CsBrF2 (R-3m), +1.5% biaxial strain in the (0001) plane, other dimensions held
functional: HSE06
computed band gap: 4.8 eV